Ca(111) [Fm-3m] grown on CaO(100) [Fm-3m] by r²SCAN+rVV10 => shortest distance across the interface 2.45 angstrom, potential step due to the interface dipole 2.30 eV
Ta5N6(10-12) [P63/mcm] grown on CaSb2O6(10-11) [P-31m] by r²SCAN+rVV10 => shortest distance across the interface 1.93 angstrom, potential step due to the interface dipole -0.971 eV